Q: What does r2SCAN + harmonic transition-state theory give for interstitial H (H_i) diffusion in tetragonal Ta4N3 in I4/mmm (tunnelling ignored, orientation not specified) (remark: not checked against measurements)?
A: The diffusion coefficient ratio D(²H)/D(¹H) at 100 °C is 1.68, the diffusion coefficient ratio D(²H)/D(¹H) at 400 °C is 1.03 and the diffusion coefficient ratio D(²H)/D(¹H) at 800 °C is 0.84.